* tetragonal RuMo<sub>4</sub> intermetallic (I4/mmm, #139), under an applied pressure of 1.5 GPa: GGA-PBE a-axis length 2.704 Å, c lattice constant 21.28 Å, crystallographic density D<sub>x</sub> 10.35 g/cc, mean distance to the closest neighbouring atom 2.704 Å, minimum first-shell distance around Ru 2.704 Å, maximum distance from Ru to its first-shell neighbors 2.717 Å